DFT results

formula; space group; case; functional; remark; result
antiperovskite Sc3AlC; Pm-3m; -; r2SCAN; -; formation energy per atom -0.69 eV/atom
ErAgPb; P-62m; electrons; r2SCAN with spin–orbit coupling; The undoped crystal's own electrons and holes change the coefficient by 10 μV/K or more up to 10²⁰ per cm³ at 300 K, up to 10²¹ at 600 K and up to 10²¹ at 900 K, and the second set's often at heavier doping and lower temperature too. Those values hang on the overlap, and on giving electrons and holes the same relaxation time. r2SCAN can close a real gap. In the DFT code and without spin-orbit coupling, HSE06 gives these bands no gap; "600 K Seebeck coefficient when doped to 1e+18 carriers per cubic centimeter -12 μV/K; 600 K Seebeck coefficient when doped to 1e+19 carriers per cubic centimeter -12 μV/K; 600 K Seebeck coefficient when doped to 1e+20 carriers per cubic centimeter -16 μV/K; 600 K Seebeck coefficient when doped to 1e+21 carriers per cubic centimeter -21 μV/K"
BiNi2FeO6 (bismuth nickel iron oxide); R3; -; r2SCAN+U and HSE06; signs depend on the cell's orientation; "e11 component of the piezoelectric stress tensor 0.12 C/m²; e14 component of the piezoelectric stress tensor 0.00 C/m²; e15 component of the piezoelectric stress tensor -0.50 C/m²; e22 component of the piezoelectric stress tensor -0.25 C/m²; e31 component of the piezoelectric stress tensor 0.12 C/m²; e33 component of the piezoelectric stress tensor 0.36 C/m²"
Bi2RuO5 (bismuth ruthenium oxide); P21/c; -; PBEsol+U; -; "electronic part of the relative permittivity (εel) 9.27; optical refractive index 3.04; birefringence 0.445; below-gap reflectance 0.256; electronic polarizability αe 20.2 Å³ per formula unit; maximum polar-mode LO frequency ωLO 707 cm-1"
Cu2InAlSe2S2; C2; -; r2SCAN; -; "stiffness coefficient c11 120 GPa; stiffness coefficient c12 61.2 GPa; stiffness coefficient c13 37.8 GPa; stiffness coefficient c22 97.5 GPa; stiffness coefficient c23 61.3 GPa; stiffness coefficient c33 117 GPa"
Ba3YRu2O9 (barium yttrium ruthenium oxide); P63/mmc; -; r2SCAN; -; "average second-order on-site IFC of Ba atoms 77 N/m; average second-order on-site IFC of Y atoms 259 N/m; average second-order on-site IFC of Ru atoms 562 N/m; average second-order on-site IFC of O atoms 169 N/m"
Cs3(NH3)4F3; I-43d; p-type carriers; HSE06 with spin–orbit coupling; The holes are so heavy that they may hop rather than move in bands, which the calculation assumes; "300 K Seebeck coefficient when doped to 1e+18 carriers per cubic centimeter 760 μV/K; 300 K Seebeck coefficient when doped to 1e+19 carriers per cubic centimeter 562 μV/K; 300 K Seebeck coefficient when doped to 1e+20 carriers per cubic centimeter 364 μV/K; 300 K Seebeck coefficient when doped to 1e+21 carriers per cubic centimeter 171 μV/K"
Ca2BiIrO8 (calcium bismuth iridium oxide); Cmmm; -; r2SCAN with spin–orbit coupling; The undoped crystal's own electrons and holes change the coefficient by 10 μV/K or more up to 10¹⁹ per cm³ at 600 K and up to 10²⁰ at 900 K, and the second set's often at heavier doping and lower temperature too. Those values hang on the gap, and on giving electrons and holes the same relaxation time. r2SCAN usually makes a gap too narrow. HSE06 gives these bands a gap of 1.25 eV; "ratio of c-axis electrical conductivity to relaxation time at room temperature without doping 0.0013 ×10¹⁸ per Ω m s; ratio of c-axis electrical conductivity to relaxation time at 600 K without doping 0.27 ×10¹⁸ per Ω m s; ratio of c-axis electrical conductivity to relaxation time at 900 K without doping 1.7 ×10¹⁸ per Ω m s"
Ca3BN3; P63/m; at 300 kelvin; r2SCAN; -; "a-axis κph within one 100 nm crystallite 4.9 W/(m·K); lattice contribution to the thermal conductivity along b within one grain of size 100 nm 4.9 W/(m·K); c-axis lattice thermal conductivity of a single 100 nm grain 7.0 W/(m·K)"
CaMgIn4S8 (calcium magnesium indium sulfide); R3m; at 600 kelvin; r2SCAN; -; "a-axis κph within one 100 nm crystallite 0.90 W/(m·K); lattice contribution to the thermal conductivity along b within one grain of size 100 nm 0.90 W/(m·K); c-axis lattice thermal conductivity of a single 100 nm grain 0.85 W/(m·K)"
YBiO3 (yttrium bismuth oxide); C2/c; -; HSE06; -; "electronic part of the relative permittivity (εel) 4.19; optical refractive index 2.05; birefringence 0.095; below-gap reflectance 0.118; electronic polarizability αe 10.1 Å³ per formula unit"
Ba3LaInSe6 (barium lanthanum indium selenide); R-3c; -; r2SCAN+rVV10; -; "root-mean-square displacement of barium along the c axis at 298 K 0.106 Å; root-mean-square displacement of barium perpendicular to the c axis at 298 K 0.106 Å; root-mean-square displacement of lanthanum along the c axis at 298 K 0.085 Å; root-mean-square displacement of lanthanum perpendicular to the c axis at 298 K 0.102 Å; root-mean-square displacement of indium along the c axis at 298 K 0.087 Å; root-mean-square displacement of indium perpendicular to the c axis at 298 K 0.102 Å"
Bi4GeS7; P-3m1; -; r2SCAN+rVV10; -; calculated Eg 0.96 eV
jadeite (NaAlSi2O6); C2/c; electrons; r2SCAN with spin–orbit coupling; -; "maximum power factor divided by relaxation time at room temperature 2.8 ×10¹⁰ W/(m K² s); maximum power factor divided by relaxation time at 600 K 7.7 ×10¹⁰ W/(m K² s); maximum power factor divided by relaxation time at 900 K 14 ×10¹⁰ W/(m K² s)"
silver indium tungstate (AgInW2O8); P2/c; at 300 kelvin; r2SCAN; -; "phonon frequency at which cumulative κ_lat reaches 50% of the total 52 cm-1; phonon frequency at which cumulative κ_lat reaches 90% of the total 283 cm-1"
AgCd2AlS4 (silver cadmium aluminum sulfide); I-42m; p-type carriers; HSE06 with spin–orbit coupling; -; "300 K Seebeck coefficient when doped to 1e+18 carriers per cubic centimeter 733 μV/K; 300 K Seebeck coefficient when doped to 1e+19 carriers per cubic centimeter 535 μV/K; 300 K Seebeck coefficient when doped to 1e+20 carriers per cubic centimeter 340 μV/K; 300 K Seebeck coefficient when doped to 1e+21 carriers per cubic centimeter 156 μV/K"